r2SCAN50 run on Cd3SeTe2 (P6_3mc, No. 186) finished: calculated bandgap = 3.42 eV
HSE06 run on Ni2Pt7 (P-31m, No. 162), (11-20)-plane biaxial strain: +2.4%, cell clamped out of plane finished: calculated bandgap = 0.00 eV
HSE06 run on AlBNP (Pmc2_1, No. 26), (001) biaxial strain, ε = +2% finished: calculated bandgap = 1.41 eV
HSE06 run on GaPt2Ca2 (Immm, No. 71), constrained to the Ca2Pt2Sn lattice finished: calculated bandgap = 0.00 eV
r2SCAN+D3(BJ) run on MnYSi (P4/nmm, No. 129) finished: calculated bandgap = 0.00 eV
HSE06 run on InAu2Sb (Pm), -1.5% uniaxial strain along [010] (remark: doubtful: it relaxed to a cell whose proportions differ from the given one's by over 8%) finished: calculated bandgap = 0.00 eV
DD-PBE0 run on Zn6SeTe5 (R3) finished: calculated bandgap = 1.89 eV
rSCAN run on hexagonal diamond Si (P63/mmc), -1% uniaxial strain along [0001] finished: calculated bandgap = 0.50 eV [experimental value: unstrained Si (4H, P63/mmc): optical gap = 1.2 eV (single crystal)]